First-principles data

* the reaction MoO(OH)Br2* → MoOBr2* + OH* on Mo(111): rev-vdW-DF2 d(Mo–O) at the transition state for the bond being cleaved 2.72 Å, absolute value of the transition-state imaginary frequency, frozen slab 91 1/cm, Bader charge on the adsorbate in the transition state (net) -1.99 e, zero-point vibrational energy correction to the forward reaction barrier -0.02 eV
* mono-Cl-terminated Si(111), one Cl per top-layer Si, etch step (*Si)3SiCl + H2O(g) + H2O(g) → (*Si)3Si(OH) + HCl(g) + H2O(g) (H2O replacing Cl, with a second H2O as the proton's relay), 1.15 nm² cell: ωB97M-V//r2SCAN+rVV10 (remark: not checked against measurements) ΔEco-ads of the two molecules prior to reaction (negative means binding) -0.45 eV, energy change of reaction, separated reactants to products after desorption 0.14 eV, ΔE_rxn (separated reactants → adsorbed products, before desorption) -0.45 eV, total desorption energy of both gaseous products 0.59 eV
* freestanding HfO2 membrane with (011) faces and 8 cation layers, derived from the polar oIII polymorph (Pca2_1), polar axis c, with 1 × (O replaced by N on the positive face and O replaced by F on the negative face) per 37 Å² cell: r2SCAN on r2SCAN+rVV10 geometries (remark: not checked against measurements; rough, as the bare film leaves this phase) energy change from the bare film (per pair of charges put on the faces, taking up HF and NH3 and giving off H2O, negative if favorable) 1.731 eV
* adsorbate-free α-Al2O3(0001), ordered monolayer of the phosphonic acid C6H6F9O3P (R-PO(OH)2 → RPO3H* + H*, R = 1H,1H,2H,2H-perfluorohexyl, H* on a surface anion), 2.04 molecules per nm², 2 per cell: rev-vdW-DF2 (remark: not checked against measurements; protons moved, so the layer isn't quite the equation's product; includes a rearrangement of the surface) reaction energy per molecule relative to the uncoated surface and gas-phase molecules (negative = favorable) -4.54 eV, areal reaction energy ΔE/A (uncoated surface and gas as reference, ΔE < 0 favorable) -9.3 eV/nm²
* gaseous nPrNH2, name: propylamine: binary-encounter-Bethe (BEB) theory on Hartree-Fock orbitals with an ωB97M-V threshold (remark: not checked against measurements) total electron-impact ionization cross section at 70 eV 10.7 Å², total electron-impact ionization cross section at 100 eV 10.5 Å², total electron-impact ionization cross section at 200 eV 8.37 Å², total electron-impact ionization cross section at 500 eV 4.92 Å², total electron-impact ionization cross section at 1000 eV 2.98 Å²
* otherwise H-covered Ge(001)-2×1, strained by −3.0% in its plane, reaction Cl* + H* → HCl(g) (recombinative desorption) with one atom from each of two neighbouring top atoms that aren't dimerised (GeH-Cl and GeH-H), 2.41 nm² cell: transition-state theory on HSE06-D3(BJ)//r2SCAN+rVV10 with a ωB97M-V cluster correction (remark: r2SCAN+rVV10 missed its lab check on barriers; a lower path may exist) log10 of the rate constant in s⁻¹ at 300 °C -5.7, log10 of the rate constant in s⁻¹ at 400 °C -2.9, log10 of the rate constant in s⁻¹ at 500 °C -0.8
* the second transition state in the aqueous cleavage of the Si-O bond of Si(OH)2F-OH by HF, 3 further explicit waters, etchant at 1 mol/L, associative path; at this point: H transfer: ωB97M-V/SMD//B3LYP-D4 WBI of the Si–O bond to the leaving group 0.60, intrinsic atomic orbital partial charge on the central silicon atom 1.96 e, charge of the departing O atom in the intrinsic atomic orbital basis -0.81 e
* SiOCH, modeled as methylated amorphous SiO2 with 2.8 Si-CH3 and 1.4 OH per nm², reaction OH* + PhPO3H2 → C6H6O3P* + H2O (PhPO3H2 = phenylphosphonic acid), 1.45 nm² cell: optB88-vdW//r2SCAN+rVV10 (remark: r2SCAN+rVV10 missed its lab check on barriers; one patch of a glass that a learned potential made; the slab may have a lower form) activation energy from the adsorbed state 2.05 eV, ΔETS (vs. separated reactants) 0.43 eV
* gaseous ZrCl4(PMe3)⁻, doublet, anion of: tetrachloro(trimethylphosphine)zirconium: ωB97X-D3(BJ) maximum Hirshfeld spin population on a single Cl atom 0.06, Hirshfeld spin population on the PMe3 ligand 0.08
* gas-phase reaction SnH2Me2 → SnH2Me + Me: CCSD(T)//PBE0-D3(BJ) DH_298 (bond dissociation enthalpy) 290.6 kJ/mol
* α-AlF3(01-12) at its fivefold site, reaction Al* + 3 F* + 3 Hhfac(g) → Al vacancy + Al(hfac)3(g) + 3 HF(g) at a top Al atom (originally bonded to 5 F), 1.92 nm² cell: ωB97M-V//r2SCAN+rVV10 (remark: r2SCAN+rVV10 missed its lab check on which materials etch) energy of the overall reaction per atom removed 3.88 eV
* P42/nmc-phase Hf0.5Zr0.5O2 whose cation sites are 6.25% Sc and whose O sites are 1.56% vacant, the vacancies compensating the dopant, clamped to the polar phase's (111) plane at +3% biaxial strain, in its own lowest orientation, one quasi-random Hf15Zr15Sc2O63 cell: DFT (LDA) (remark: not checked against measurements; the tetragonal cell is distorted, and is tetragonal only on average) calculated energy band gap (counting any defect levels) 3.89 eV
* polar orthorhombic (Pca2_1) ZrO2, Y on 6.25% of cation sites, compensating O vacancies on 1.56% of O sites, uncompensated O vacancies on 1.56% of O sites, stress-free, one quasi-random Zr30Y2O62 cell, lowest unconstrained path found for polarization reversal in 32 formula units: DFT (LDA) (remark: not checked against measurements; a path that begins at a vacancy wasn't tried) polarization reversal barrier 29.6 meV per formula unit
* porous methylated silica glass (SiCOH) containing two CH3 groups per three Si (modeled by Si27C18O45H54), one CO molecule: r2SCAN+rVV10 (remark: not checked against measurements; the glass is a bond-switching model; in some cells what the saddle joins is unconfirmed, or a lower path may be missing, or the top is approximate, as no saddle converged, or the gas only turns or shifts at the saddle) gas permeation barrier, taken as the maximum insertion energy along the easiest path through the glass with respect to the free gas (median of 5 supercells) -0.13 eV, permeation activation energy EP including zero-point energy (highest point of the easiest path across the glass, gas-phase reference, 5-cell median) -0.12 eV, median percolation barrier for diffusion through 5 glass cells, each measured from its deepest site 0.11 eV, zero-point-corrected migration barrier (maximum along the most favorable pathway through the glass, referenced to the deepest site, median of 5 simulation cells) 0.10 eV
* wurtzite AlN co-doped with Ca (8.33% of cation sites) and Si (8.33% of cation sites), (0001) film at +2% biaxial strain, one quasi-random Al40Ca4Si4N48 cell, single domain: DFT-r2SCAN (remark: the same calculation in r2SCAN+rVV10 missed its lab check) d33,f along the film normal 6.54 pm/V
* dissociation of adsorbed SiF2N(CH3)2 into adsorbed N(CH3)2 and SiF2 on Si-terminated C49 TiSi2(021) (lattice parameters a < c < b): harmonic transition-state theory on r2SCAN+rVV10//rev-vdW-DF2 (remark: the same calculation in rev-vdW-DF2 missed its lab check on barriers) log10(kf/s⁻¹) at 200 °C 6.3, log10(kf/s⁻¹) at 300 °C 7.6, log10(kf/s⁻¹) at 400 °C 8.6, log10 of the reverse rate coefficient in s⁻¹ per surface site at 300 °C, for unit coverages of the reacting species 4.5
* amorphous 4:2:3 indium-gallium-zinc oxide, O atom (bonded to 3 In and 1 Zn at 2.10 to 2.34 Å), defect-free, quenched sample 2: r2SCAN with semicore states (remark: such values missed their lab check; a learned potential made the glass) ¹⁷O quadrupolar coupling constant C_Q 4.57 MHz
* NH3 adsorbed on Pt(111), with a quarter layer of O in fcc hollows (2×2), coverage 0.94 per nm², intact: RPBE shortest bond length between an N atom of the adsorbate and an Pt atom of the surface 2.19 Å
* EtSH adsorbed on fluorinated bixbyite Y2O3(111), with 3.1 bridging F per nm², coverage 0.52 per nm², reacted: split into C2H5S (on Y) and H (on O), 1 S-H bond opened: r2SCAN+rVV10 (remark: not checked against measurements; other products may be lower) reactive adsorption energy relative to the gas-phase molecule (negative = exothermic) -1.91 eV
* aqueous hydrolysis of the silicon–nitrogen bond by H2O in silicon nitride modeled as the Si(NH2)(OH)2-NH2 cluster, 3 further explicit waters, in pure water, associative path: r2SCAN-D4/SMD//B3LYP-D4 (remark: this method missed its lab check) free energy of the pre-reaction complex with respect to the isolated reactants at 25 °C -0.6 kJ/mol, ΔG_TS1 relative to the sum of the isolated reactants (Si–O bond making, T = 25 °C) 44.4 kJ/mol, relative free energy ΔG of the adduct IM1 at 25 °C (separated reactants taken as zero) 41.2 kJ/mol, relative Gibbs energy of TS2 (hydrogen transfer, 25 °C, separated reactants as zero) 38.3 kJ/mol, ΔG(IM2) relative to isolated reactants (adduct, T = 25 °C) 37.2 kJ/mol, G_rel of the 3rd intermediate (adduct, T = 25 °C, zero at isolated reactants) -16.1 kJ/mol
* breakdown of CHCHCCO already adsorbed on iridium (111) into CHCHC* and CO*: optB88-vdW//rev-vdW-DF2 (remark: the same calculation in rev-vdW-DF2 missed its lab check) activation barrier relative to the adsorbed reactant 0.36 eV
* the reaction RhCl(PF3)2* + H* → Rh(PF3)2* + HCl* on Rh(111): optB88-vdW//rev-vdW-DF2 (remark: the same calculation in rev-vdW-DF2 missed its lab check; probably too high; only an estimate, as no saddle converged; the top lies below the separated reactants or products) activation energy relative to the separately adsorbed reactants 1.38 eV
* bare (111) face of copper, reaction Hf(OtBu)4 → C16H35HfO4* + H* (by C-H scission; Hf(OtBu)4 = tetrakis(tert-butoxo)hafnium) at a full inhibitor layer of pyridine (bound by pyridine → C5H4N* + ½ H2; 4.7 per nm²), less one molecule per cell,, 1.48 nm² cell: r2SCAN+rVV10 (remark: not checked against measurements) ΔETS (vs. separated reactants) 0.81 eV, activation energy from the adsorbed state 1.78 eV, ETS(inhibited) − ETS(uninhibited), each at its best site 1.15 eV, reaction energy to the adsorbed products, relative to the separated reactants 0.40 eV
* perovskite-phase CaTiO3 with Zr occupying 1 of the Ti sites in 8 formula units, stress-free, space group P1: DFT-PBEsol (remark: not checked against measurements) lowest optical phonon frequency at q = 0 (40-atom cell, no non-analytic correction) 79 1/cm, maximum zone-center optical frequency ω_max for the 40-atom cell excluding LO-TO splitting 803 1/cm